Simulation summary

interstitial F at the metastable form of the coincidence interface of IrAl(110) with O-terminated α-quartz SiO2(0001), area per solute 1.27 nm², supercell with 10:6 surface cells, rotation angle 0°, in-plane strains in SiO2 of 1.4% and -0.6%
functional: r²SCAN
remark: not checked against measurements; an idealized interface, with no sites tried inside the SiO2; the partner has distorted; the clean interface may be only metastable; the host has moments that may be an artifact
segregation energy from an interstitial site in bulk IrAl (negative if bound) (most stable site): -5.95 eV